DFT results

We ran RPBE on r2SCAN geometries on Re at an Zr site in a-Ni50Zr50 (averaged over the different sites) (remark: not checked against measurements; a learned potential made the glass; only 2 sites gave a value) and found that its ΔE_sub, reference: bulk Re, bulk Zr is 0.67 eV. When an ordered monolayer of the carboxylic acid C12H22O2 (R-COOH → RCOO* + ½ H2, R = undec-10-enyl) on adsorbate-free Mo(110) surface (grafting density 4.09 molecules/nm², 2 per simulation cell) is calculated with optB88-vdW on rev-vdW-DF2 geometries (remark: not checked against measurements; a carboxylate has bent over, and binds through its carbon too), the ΔE_rxn per molecule (vs uncoated surface + gas, negative if favourable) is -3.50 eV. We ran HSE06 on N on O's site with added H near the interface of amorphous Al2O3 on amorphous InGaZn4O7 (0.3 Å into the amorphous Al2O3 from interface 1) (remark: one site in one model; includes a wider rearrangement of the stack; an unsure charge correction; not checked against measurements) and found that its H binding energy at fixed charge state q = +5 (free-atom reference, positive = bound) is 3.31 eV, its H binding energy at fixed charge state q = +4 (free-atom reference, positive = bound) is 3.56 eV and its dissociation energy for release of a free H atom, EF = E_VBM of a-InGaZn4O7 is 4.37 eV. We ran RPBE//r2SCAN+rVV10 on the etch step (*Si)(*SiH)2Si• + NF3(g) → (*Si)(*SiH)2SiF + NF2(g) (the dangling bond taking F from NF3) on Si(110) with a monolayer of H (one on each outermost Si atom) (1.25 nm² slab model) (remark: r2SCAN+rVV10 missed its lab check on barriers; semilocal DFT tends to lower or remove radicals' barriers) and found that its activation barrier relative to the adsorbed reactants is 0.11 eV, its ΔETS vs. isolated reactants is 0.18 eV, its reverse activation barrier with respect to the adsorbed final state is 3.11 eV and its overall activation energy (maximum energy rise from any state to any later state, desorption included) is 0.18 eV. We ran r2SCAN on an O atom (bonded to 2 In and 2 Zn; 2.61 Å from the defect) at an O vacancy holding one H (charge -1; as H on metal; the missing O was bonded to 3 In and 1 Zn; nearest metals In at 2.2 Å, In at 2.2 Å, Zn at 2.3 Å, In at 2.3 Å and In at 3.1 Å) in amorphous oxide of In and Zn in the atomic ratio 1:2 (remark: not checked against measurements; a learned potential made the glass; it may ionize in a larger cell; metals trap two of the electrons, and in HSE06 such forms are almost never as stable as charge +1; without the cell's charged background, about 0.2 eV higher per unit of positive charge; with the core hole its sign may differ) and found that its O 1s binding energy shift without final-state effects, relative to the O average in the defect-free film is 0.12 eV and its O 1s binding energy shift in the initial-state approximation, relative to the same atom without the defect is 0.01 eV. When an O atom (bonded to 1 In, 1 Ga and 2 Zn; 3.52 Å from the defect) at interstitial H (charge -1; as a hydroxyl; nearest metals Ga at 2.4 Å, Zn at 2.4 Å, In at 2.5 Å, In at 2.8 Å and Ga at 3.3 Å) in amorphous InGaZnO4 quenched at 3 K/ps is calculated with r2SCAN (remark: not checked against measurements; a learned potential made the glass; it may ionize in a larger cell; metals trap two of the electrons, and in HSE06 such forms are almost never as stable as charge +1; includes a lasting rearrangement of the glass; without the cell's charged background, about 0.2 eV higher per unit of positive charge; with the core hole its sign may differ), the O 1s binding energy shift without final-state effects, relative to the O average in the defect-free film is 0.40 eV and the O 1s binding energy shift in the initial-state approximation, relative to the same atom without the defect is 0.05 eV. When the exchange reaction CuI(g) + Al(CH3)2Cl(g) → CuCl(g) + Al(CH3)2I(g) is calculated with PW6B95-D3(BJ)//ωB97X-D3(BJ) (remark: not checked against measurements), the molar reaction enthalpy ΔrH at T = 298 K is 57.9 kJ/mol. When double-layer MoSi2N4 with no interlayer rotation and AbBcBbA BcCaCcB stacking order (biaxial strain of -2%, stacking sequence read from the bottom up, capital letters denote anions) is calculated with optB86b-vdW (remark: not checked against measurements), the d_int (distance between the layers' facing atomic planes) is 2.991 Å, the dipole potential step (upper vacuum relative to lower vacuum) is 107.8 mV, the in-plane rigid-layer mode frequency is 16.5 1/cm, the interlayer breathing mode frequency in the rigid-layer approximation is 32.6 1/cm and the mean on-site electrostatic potential of the top layer with respect to that of the bottom layer is 105.4 mV. We ran r2SCAN on a Ga atom (bonded to 6 O; to 5 O without the defect; 2.49 Å from the defect) at interstitial H (charge -1; as a hydroxyl; nearest metals Ga at 2.5 Å, Ga at 2.5 Å, Ga at 2.5 Å, Ga at 2.6 Å and In at 2.8 Å) in amorphous oxide of In and Ga in the atomic ratio 1:2 (remark: not checked against measurements; a learned potential made the glass; metals trap two of the electrons, and in HSE06 such forms are almost never as stable as charge +1; includes a lasting rearrangement of the glass; without the cell's charged background, about 0.2 eV higher per unit of positive charge; with the core hole its sign may differ) and found that its Ga 1s binding energy shift without final-state effects, relative to the Ga average in the defect-free film is -0.49 eV and its Ga 1s binding energy shift in the initial-state approximation, relative to the same atom without the defect is -0.14 eV. When the reaction InMe3 → InMe2* + Me* (dissociative adsorption) on TiN(100) surface without adsorbates (lateral cell area of 1.16 nm²) is calculated with transition-state theory on rev-vdW-DF2//r2SCAN+rVV10 (remark: r2SCAN+rVV10 missed its lab check on barriers; a structure isn't fully relaxed), the common logarithm of the rate constant in s⁻¹ for the adsorbed reactant to cross the barrier at 100 °C is 4.3, the common logarithm of the rate constant in s⁻¹ for the adsorbed reactant to cross the barrier at 200 °C is 6.1, the common logarithm of the rate constant in s⁻¹ for the adsorbed reactant to cross the barrier at 300 °C is 7.2 and the common logarithm of the rate constant in s⁻¹ for the adsorbed reactant to cross the barrier at 400 °C is 8.0. When B on N's site in BN [F-43m] (charge +1, spin 1/2, about Cs symmetry, nucleus: N with 4 B at 1.55 to 1.57 Å, 2.54 Å from the atom with the most spin, mean of 2 alike) is calculated with HSE06 (remark: the ground state is unsure), the ¹⁴N principal hyperfine coupling constant (smallest in magnitude) is 4.53 MHz, the nitrogen-14 hyperfine interaction tensor eigenvalue with the middle absolute value is 4.60 MHz, the largest-magnitude principal value of the ¹⁴N hyperfine tensor is 12.0 MHz and the core-polarization contribution to the ¹⁴N isotropic hyperfine coupling constant is -2.23 MHz. We ran ωB97X-D3(BJ) on the homogeneous gas-phase protolytic reaction between SnH(CH3)3 and H2 producing SnH2(CH3)2 and CH4 and found that its interatomic distance R(Sn-H) of the newly created bond in the first product is 1.71 Å, its Sn–H Mayer bond order in the first product (new bond) is 0.94, its Hirshfeld stockholder charge on the first product's tin atom is 0.43 e, its distance between the newly bonded H and C atoms in the second product is 1.10 Å and its BO_Mayer(H–C) of the new bond in product 2 is 1.00. When monoclinic P21/c HfO2 co-doped with La (6.25%) and V (6.25%) on the cation sublattice (zero pressure, one Hf28La2V2O64 SQS) is calculated with r2SCAN, the average clamped static dielectric constant is 21.2, the lowest principal clamped static permittivity ε^S is 16.1, the intermediate principal value of the clamped static dielectric tensor is 22.2 and the ε_max^S (static, largest principal value) is 25.2. When the reaction Ta-O + HCl → Ta-Cl + H-O of one molecule with one Ta-O bond in a-Ta2O5 (attack on Ta bonded to 5 O, cleaving one typical 1.93 Å bond to O that bridges 2 Ta at 135°) is calculated with PBE0-D3(BJ) on r2SCAN+rVV10 geometries (remark: a learned potential made the glass; the molecule falls apart with no barrier; the attacked bond doesn't fully break), the computed zone-center band gap of the reacted supercell is 5.34 eV. When [Pb(C2H7NO)(OH)]⁺ dissolved in water (distorted trigonal pyramidal, singlet, ligand bound by 1 alcohol OH and 1 amine N, protonated at coordinated alcohol O; ligand, in any protonation state: ethanolamine) is calculated with ωB97M-V/SMD//B3LYP-D4 with no outer waters, the HOMO energy level (E_HOMO) is -9.938 eV, the LUMO energy (may be a diffuse state) is 0.557 eV, the implicit-solvent free energy of solvation is -345.4 kJ/mol and the total dipole moment (COM origin) is 10.10 D. We ran ωB97M-V//ωB97X-D3(BJ) on a ligand-transfer intermediate in the gas-phase reaction Zr(C2H5)Cl3 + Zn(C2H5)2 → Zr(C2H5)2Cl2 + Zn(C2H5)Cl (singlet spin state, has both the bonds the reaction breaks and those it forms, lies off the path) (remark: not checked against measurements) and found that its ΔH_298 with respect to the isolated reactants is -47.2 kJ/mol.